Computed values

At the r2SCAN+rVV10//rev-vdW-DF2 level, CH₃OH* → CH₂OH* + H* on Ru(0001) at a DMPD precoverage of 1.3 nm⁻² (1.59 nm² cell, dmpd: 2,4-dimethylpentadienyl) (remark: the same calculation in rev-vdW-DF2 missed its lab check on clean surfaces' barriers; any barrier to entering the layer is left out) shows a transition-state energy referenced to the vapour-phase reactant of -0.12 eV.
At the r2SCAN+rVV10//rev-vdW-DF2 level, HCOOH* dissociation to HCO* + OH* on Ir(211) with 1.6 acac/nm² preadsorbed (1.82 nm² cell, acac: acetylacetonate) (remark: the same calculation in rev-vdW-DF2 missed its lab check on clean surfaces' barriers; the layer has a lower arrangement that the search missed; counts from the reactant's rearranged layer; the top may be too high, as its layer is in a higher form than the reactant's; the search may have missed a lower arrangement of the layer; any barrier to entering the layer is left out) shows a transition-state energy referenced to the vapour-phase reactant of -0.56 eV.
According to r2SCAN+rVV10//rev-vdW-DF2, the elementary step H₂O₂* → OOH* + H* over Mo(110) in the presence of 1.7 adsorbed PhEt molecules per nm² (1.75 nm² cell, PhEt: ethylbenzene) (remark: the same calculation in rev-vdW-DF2 missed its lab check on clean surfaces' barriers; the search may have missed a lower arrangement of the layer; only an estimate, as no saddle converged; a reactant or product has no intact minimum) has a transition-state energy referenced to the vapour-phase reactant of -0.70 eV.
According to optB88-vdW//rev-vdW-DF2, the CH₃CH₂I* → C₂H₅* + I* step on an Rh(111) slab with 2.5 Me-amd per nm² already adsorbed (1.57 nm² cell, Me-amd: N,N'-dimethylacetamidinate) (remark: the same calculation in rev-vdW-DF2 missed its lab check on clean surfaces' barriers; any barrier to entering the layer is left out) has a transition-state energy referenced to the vapour-phase reactant of -0.72 eV.
According to rev-vdW-DF2, the reaction Si2H6* → 2 SiH3* on Ni/Si-terminated NiSi(111) precovered with 2.6 PF3 per nm² (1.16 nm² cell) (remark: this method missed its lab check on clean surfaces' barriers; the surface itself rearranges; the layer rearranges into a higher form than its reference, and a lower one may exist; any barrier to entering the layer is left out) has a transition-state energy referenced to the vapour-phase reactant of 0.26 eV.